DFT results

Task: estimate the PBEsol result for the (10-10) hcp copper surface (film thickness 10.9 Å).
Answer: γ_surf 1.69 J/m2
Measurements on Cu (Fm-3m) find a mean surface energy of 1.72 J/m² (at melting point).

Q: What does optB86b-vdW give for the (110) orthorhombic RuZnB4 surface [No. 25] (film thickness 9.8 Å)?
A: The density of states within about 0.2 eV of the Fermi energy is 0.253 states/eV per atom.

Q: What does PBE give for the (11-20) surface of InAl4P2As3 [R3m] (4.0 Å film)?
A: The conduction band minimum below the vacuum level is 3.82 eV.

Q: What does r²SCAN give for the (11-20) hexagonal TaMoCN surface [No. 187] (film thickness 7.2 Å)?
A: The density of states within about 0.2 eV of the Fermi energy is 0.336 states/eV per atom.